Calculated properties

compound; space group; case; method; remark; result
overall reaction 2 PtCl₂(CO)₂(g) + 8 SiHCl₃(g) → Pt₂Si(s) + 7 SiCl₄(g) + 4 CO(g) + 4 H₂(g); -; -; r²SCAN+rVV10//rev-vdW-DF2; this method missed its lab check, putting depositions too far uphill; "electronic reaction energy -3.05 eV; reaction free energy with each gas at 1 bar (200 °C) -5.69 eV; reaction free energy with each gas at 1 bar (300 °C) -6.16 eV; reaction free energy with each gas at 1 bar (400 °C) -6.63 eV"
atomic O adsorbed on bare tetragonal W2N(001), of the β-Mo2N type; -; coverage 0.68 per nm²; RPBE; the surface is metastable, as it has a lower form; shortest bond from adsorbate O to surface W 1.73 Å
In-Ga-Zn oxide (amorphous, 2:1:1 metal atomic ratio); -; "O atom (bonded to 1 In, 1 Ga and 1 Zn; 2.88 Å from the defect) at an O vacancy (charge 0; the missing O was bonded to 2 In and 1 Ga; nearest metals Ga at 1.6 Å, In at 1.7 Å, In at 2.2 Å, Zn at 3.8 Å and In at 3.9 Å)"; r2SCAN meta-GGA; "not checked against measurements; a learned potential made the glass; with the core hole its sign may differ"; "initial-state O 1s binding-energy shift (relative to its element's mean in the defect-free film) -0.01 eV; initial-state O 1s binding-energy shift (relative to the same atom without the defect) 0.09 eV"
trigonal yttrium oxyfluoride; -; S-for-O substitution (SO); r2SCAN meta-GGA; -; "unpaired electrons (charge +6) 0.0; unpaired electrons (charge +4) 0.0; unpaired electrons (charge +2) 0.0; unpaired electrons (charge 0) 0.0; unpaired electrons (charge -1) 1; unpaired electrons (charge -2) 0.0"
HfZrO4; Pc; Y on Hf's site next to a vacancy of O, polar orthorhombic phase, Hf and Zr in alternate (001) planes, charge +1, on the O site with 2 Hf at 2.04 to 2.13 Å and 1 Zr at 2.17 Å, atom: O with 2 Zr at 2.12 to 2.24 Å, 1 Hf at 2.17 Å and 1 Y at 2.27 Å, 2.3 Å from the defect; r²SCAN ΔSCF; such values missed their lab check; "core-level O 1s binding-energy shift (relative to the same site in the perfect crystal) -0.15 eV; core-level O 1s binding-energy shift (relative to the mean over O's sites in the perfect crystal) 0.07 eV; initial-state part of the O 1s shift (relative to the same site in the perfect crystal) -0.15 eV; final-state (screening) part of the O 1s shift (relative to the same site in the perfect crystal) 0.00 eV"
cyclo[CH(O)CHCHCHCH]* → C5H5* + O* on the Rh(111) surface; -; -; r²SCAN+rVV10//rev-vdW-DF2; "the same calculation in rev-vdW-DF2 missed its lab check; the slab's lower magnetic state isn't used"; activation barrier from the adsorbed reactant 0.57 eV
zinc-blende InP; F-43m; Fe on In's site; DD-RSH-CAM; this method missed its lab check on levels; emission width at 300 K (electron capture at charge 0) 0.25 eV
CO-covered Ru(101̄1); -; 0.93 nm² cell; rev-vdW-DF2; a forced packing, past saturation; "work function (16.2 per nm²) 7.29 eV; mean Bader charge per adsorbate (16.2 per nm²) -0.22 e"
amorphous In-Zn-O with In:Zn = 1:3; -; "O atom (neighbours Zn at 1.98 Å (which has 4 O), In at 2.06 Å (5 O), Zn at 2.07 Å (4 O), In at 2.17 Å (5 O); 3.47 Å from the defect) at an O vacancy (charge +2; the missing O was bonded to 1 In and 3 Zn; nearest metals Zn at 1.7 Å, In at 2.0 Å, Zn at 2.6 Å, Zn at 3.1 Å and Zn at 3.2 Å), 1 eV broadening, energy scale calibrated to ZnO's measured peak"; r²SCAN with half a core hole; "such values missed their lab check; a learned potential made the glass"; "onset of the O K-edge absorption (where the cross-section reaches 0.25 Mb) 531.17 eV; centroid of the O K-edge absorption (over 528 to 548 eV) 538.97 eV; peak energy of the O K-edge absorption (1st of 4 peaks) 534.4 eV; peak energy of the O K-edge absorption (2nd of 4 peaks) 537.1 eV; peak energy of the O K-edge absorption (3rd of 4 peaks) 542.5 eV; peak energy of the O K-edge absorption (4th of 4 peaks) 545.2 eV"
surface reaction Al(N(CH₃)₂)2(ads) + ScI₃(ads) → Al(N(CH₃)₂)2I(ads) + ScI₂(ads) on Al/Sc-terminated Al₃Sc(111); -; -; harmonic transition-state theory on r²SCAN+rVV10//rev-vdW-DF2; the same calculation in rev-vdW-DF2 missed its lab check on barriers; "log10 of the forward rate constant in s⁻¹ (200 °C, per site at unit coverages) 0.9; log10 of the forward rate constant in s⁻¹ (300 °C, per site at unit coverages) 2.8; log10 of the forward rate constant in s⁻¹ (400 °C, per site at unit coverages) 4.0; log10 of the backward rate constant in s⁻¹ (300 °C, per site at unit coverages) 11.7"
B3-type AlN with cation-site occupancies of 33.3% Zn and 16.7% V; -; stress-free, one quasi-random Al24Zn16V8N48 cell; DFT (PBEsol); not checked against measurements; energy relative to the wurtzite phase 6.3 meV per formula unit
single W adatom on W(110) with 25% of the surface-layer atoms replaced by Ni; -; -; RPBE; "not checked against measurements; the added element's arrangement is assumed"; "hopping diffusion barrier in the easiest direction 1.347 eV; barrier for exchange with a surface atom 1.367 eV"
Ru₂Al₃; I4/mmm; -; r²SCAN with spin–orbit coupling + Boltzmann transport; the same calculation in r2SCAN missed its lab check; "phonon-limited resistivity at 295 K (along a) 6.63 μΩ cm; phonon-limited resistivity at 295 K (along c) 22.6 μΩ cm; phonon-limited resistivity at 295 K (averaged over directions) 8.67 μΩ cm"
CH2CCHC adsorbed on Ni/Si-terminated NiSi(010) (axes b < a < c); -; -; r²SCAN+rVV10//rev-vdW-DF2; the same calculation in rev-vdW-DF2 missed its lab check; formation energy (against CH4(g) and H2(g)) 4.55 eV
gas-phase dissociative electron attachment e⁻ + 1-C6H12 → nPr + allyl⁻; -; parent molecule: 1-hexene, allyl: allyl radical; B2GP-PLYP-D3(BJ)//ωB97X-D3(BJ); not checked against measurements; thermochemical threshold energy at 0 K 2.59 eV
Ga substituting for one Mo atom at a depth of 1.1 Å in Si-terminated tetragonal MoSi₂(112); -; Ga relaxes off the site; BEEF-vdW on rescaled rev-vdW-DF2 geometries; the same calculation in rev-vdW-DF2 missed its lab check on pure metals; "substitution energy (Ga taken from gaseous GaH3 minus 3/2 H2, Mo returned to solid Mo) 1.28 eV; segregation energy (from the like site 5.0 Å deep, negative if this site is favored) -1.15 eV"